Ti2IrSi2 in C2/m, (010) surface, 5.8 Å film
functional: HSE06
density of states within about 0.2 eV of the Fermi level: 0.666 states/eV per atom